hexagonal CoKCl3 (space group P63/mmc, no. 194) by HSE06 -> lattice parameter a 6.986 Å, c 6.017 Å, density 2.668 g cm⁻³, mean NN distance 2.659 Å, minimum interatomic distance 2.450 Å
tetragonal Cu3NiLa2Si4 (space group P-4m2, no. 115), Fe atom occupying a Cu lattice site (site 1 of 3), 1-in-9 replacement by PBEsol -> lattice parameter a 4.097 Å, c 9.724 Å, average distance from the impurity site to the 4 nearest atoms 2.288 Å, ΔV/V (per-atom volumes) -0.391 %
tetragonal Hf5Te4 (space group I4/m, no. 87), La atom occupying a Hf lattice site (13-fold site), doped with 6.67% lanthanum by r2SCAN -> lattice parameter a 10.82 Å, c 3.865 Å, average distance from the impurity site to the 13 nearest atoms 3.381 Å, ΔV/V (per-atom volumes) 3.826 %
TaMo3Se6Te2 (space group P1) by r2SCAN+rVV10 -> lattice parameter a 3.403 Å, lattice parameter b 5.891 Å, c 13.73 Å